Computed values

Ni12Al4C (P4/mmm) by PBE => largest spin moment on one atom 0.140 μB
TaAl (R-3m) by WC => formation energy -0.05 eV/atom [measured: TaAl (phase not stated): formation enthalpy = -19.2 kcal/mol (298 K)]